{"compound": "GdPd2Si2", "space_group": "#139", "system": "-3% uniaxial strain along [001]", "method": "HSE06 hybrid DFT", "calculated bandgap [eV]": 0.00}
{"compound": "La4SnPbGe4", "space_group": "#83", "method": "HSE06 hybrid DFT", "calculated bandgap [eV]": 0.00}